According to HSE06 with spin-orbit coupling where it matters, at 300 K, ordered Ga0.5Al0.5Si3As (R3m, rhombohedral) has a density-of-states mass of the electrons in HSE06 of 1.74 mₑ.

According to HSE06 with spin-orbit coupling where it matters, at 300 K, ordered Ge0.5Si0.5As (Cm, monoclinic) has a density-of-states mass of the electrons in HSE06 of 0.83 mₑ.

According to HSE06 with spin-orbit coupling where it matters, at 300 K, MgAgP (F-43m, cubic) (carriers: electrons) has a density-of-states mass of the electrons in HSE06 of 0.08 mₑ.

According to HSE06 with spin-orbit coupling where it matters, at 300 K, ordered Cd0.6Zn0.4Te0.2Se0.8 (Imm2, orthorhombic) has a density-of-states mass of the electrons in HSE06 of 0.12 mₑ.

At the HSE06 with spin-orbit coupling where it matters, at 300 K level, BaCd2As2 (I4/mmm, tetragonal) (carriers: both) shows a density-of-states mass of the electrons in HSE06 of 0.43 mₑ and a density-of-states mass of the holes in HSE06 of 0.32 mₑ.

At the HSE06 with spin-orbit coupling where it matters, at 300 K level, ScAlCO (P3m1, trigonal) shows a density-of-states mass of the electrons in HSE06 of 2.11 mₑ.

At the HSE06 with spin-orbit coupling where it matters, at 300 K level, ScAsSe2S (Pnma) shows a density-of-states mass of the electrons in HSE06 of 0.84 mₑ.

According to HSE06 with spin-orbit coupling where it matters, at 300 K, SrCdO2 (P3m1, trigonal) has a density-of-states mass of the electrons in HSE06 of 0.33 mₑ.

According to HSE06 with spin-orbit coupling where it matters, at 300 K, NaSbSe2 (Fd-3m, cubic) (carriers: both) has a density-of-states mass of the electrons in HSE06 of 1.34 mₑ and a density-of-states mass of the holes in HSE06 of 7.61 mₑ.

According to HSE06 with spin-orbit coupling where it matters, at 300 K, HfSn2S4 (Pnma, orthorhombic) has a density-of-states mass of the electrons in HSE06 of 1.34 mₑ.

According to HSE06 with spin-orbit coupling where it matters, at 300 K, HgGa2Si6Se2 (R-3m, rhombohedral) has a density-of-states mass of the electrons in HSE06 of 1.46 mₑ.

According to HSE06 with spin-orbit coupling where it matters, at 300 K, alpha-tin(II) selenide (carriers: electrons) has a density-of-states mass of the electrons in HSE06 of 0.26 mₑ.